compound  system  functional  remark  result
inward diffusion of S at the Pd(111) surface  1.7 S atoms/nm², from its most stable site up to 2.15 Å deep to that 2.15 to 4.3 Å deep  BEEF-vdW + harmonic transition-state theory on rescaled rev-vdW-DF2 geometries and vibrations  not checked against measurements; a host atom moved far off its site; the saddle leads to a state with a displaced host atom  log10 of the rate constant in s⁻¹ (200 °C) -1.8; log10 of the rate constant in s⁻¹ (300 °C) 0.7; log10 of the rate constant in s⁻¹ (400 °C) 2.5
inward diffusion of N at the ferromagnetic Co(0001) surface  the most weakly bound atom of an adsorbed layer of 10.5 N atoms/nm² (5 per cell), with the others left on the surface, from its most stable site on the surface to that up to 2.15 Å deep  rev-vdW-DF2 + harmonic transition-state theory  not checked against measurements; a lower route may have been missed  log10 of the rate constant in s⁻¹ (200 °C) 3.8; log10 of the rate constant in s⁻¹ (300 °C) 5.4; log10 of the rate constant in s⁻¹ (400 °C) 6.5
inward hopping of F at the Al termination of NiAl(100)  10.6 at./nm² of adsorbed F (7 per simulation cell), surface-to-subsurface migration of the weakest-bound atom between its most stable sites, final depth up to 2.15 Å, others as surface spectators  RPBE + harmonic transition-state theory on rescaled rev-vdW-DF2 geometries and vibrations  not checked against measurements; metastable, as a structure with a displaced host atom lies lower; a lower minimum on the outer side makes the barrier from there higher; rough, as the saddle is mainly a motion of other atoms; the saddle leads to a state with a displaced host atom  log10 of the rate constant in s⁻¹ (200 °C) -10.4; log10 of the rate constant in s⁻¹ (300 °C) -6.5; log10 of the rate constant in s⁻¹ (400 °C) -3.8
InGaZnO<sub>4</sub> glass  reaction Ga-O + NH3 → Ga-NH2 + H-O of one molecule with one Ga-O bond, for cleavage of an individual 2 Å Ga–O bond chosen for a low-lying transition state, target Ga bearing 5 O, departing O shared by 2 Ga and 2 In at 93°, 100° and 121° to that bond  transition-state theory on r²SCAN+rVV10  not checked against measurements; a learned potential made the glass; other bonds change too; the search is unsure in glasses with a metal; includes the molecule's move from another atom, where it may react more easily; rough, as the saddle's unstable mode wasn't resolved; the attacked bond doesn't fully break; no tunnelling or back reaction  log10 of the rate constant in s⁻¹ (once the molecule is beside the bond, 400 °C) 4.9; log10 of the rate constant in s⁻¹ (once the molecule is beside the bond, 900 °C) 8.3